Calculated properties

r²SCAN+rVV10//rev-vdW-DF2 predicts that the reaction TiCpCl2* + AlH(CH3)2Cl* → Ti(CH3)CpCl2* + AlH(CH3)Cl* on Al-terminated Al3Ti(110) (remark: the same calculation in rev-vdW-DF2 missed its lab check; may include the slab's own magnetism; a much lower path may exist) has an activation energy relative to the separately adsorbed reactants of 2.21 eV.
transition-state theory on rev-vdW-DF2//r²SCAN+rVV10 gives the ligand transfer O* + CCl4 → O-CCl3* + Cl*, which hands Cl to a top Hf atom (originally bonded to 5 O) on bare amorphous HfO$_2$ surface (in-plane supercell area: 1.19 nm2) (remark: not checked against measurements; a lower path may exist; one patch of a glass that a learned potential made) a log10 of the rate per empty site in s⁻¹ for gas-phase reactant at 1 Torr crossing the barrier at 150 °C of 2.4, a log10 of the rate per empty site in s⁻¹ for gas-phase reactant at 1 Torr crossing the barrier at 250 °C of 2.3, a log10 of the rate per empty site in s⁻¹ for gas-phase reactant at 1 Torr crossing the barrier at 350 °C of 2.3, a common logarithm of the elementary-step rate constant in s⁻¹ at 150 °C, referenced to the adsorbed state of 5.7, a common logarithm of the elementary-step rate constant in s⁻¹ at 250 °C, referenced to the adsorbed state of 7.1 and a common logarithm of the elementary-step rate constant in s⁻¹ at 350 °C, referenced to the adsorbed state of 8.1.
DFT (r2SCAN) gives W on the Al sublattice at the Σ5 (310)[001] symmetric tilt GB of Cu3Au-type Al$_3$Sc (substitutional at an Al site 3.3 Å from the GB plane, one solute per 1.06 nm²) (remark: not checked against measurements) an E$_{seg}$ vs. substitutional solute in bulk Al$_3$Sc (E$_{seg}$ < 0: segregation favored) of -0.35 eV.
HSE06 on r²SCAN geometries predicts that an O vacancy (charge +1; the missing O was bonded to 3 In; nearest metals In at 2.1 Å, In at 2.3 Å, In at 2.5 Å, Ga at 3.2 Å and Zn at 3.6 Å) in low-density non-crystalline InGaZnO$_4$ (mass density 4.75 g/cm³) (remark: not checked against measurements; a learned potential made the glass; it may ionize in a larger cell; this form is never the stable one in HSE06) has a standard deviation of the complete electron paramagnetic resonance line shape from hyperfine coupling to indium, gallium and hydrogen nuclei of 224.3 mT, a root-mean-square width of the entire electron spin resonance spectrum arising from indium, gallium and hydrogen hyperfine interactions (neglecting the nucleus that broadens it most) of 132.7 mT and a participation ratio (PR) of the spin density as a fraction of a roughly 170-atom cell of 0.145.